Simulation summary

| crystal | space group | system | functional | remark | typical distance from Ir to the nearest Ir [Å] | typical distance from Ir to the nearest Al [Å] | typical distance from Al to the nearest Al [Å] |
|---|---|---|---|---|---|---|---|
| IrAl3 | P6_3/mmc | atomic site-swapping disorder, long-range order parameter S = 0.75, with 1 fully ordered and 0 fully disordered | DFT (PBEsol) | the perfect host distorts too; the lattice partly rebuilt itself on relaxing | 3.30 | 2.45 | 2.67 |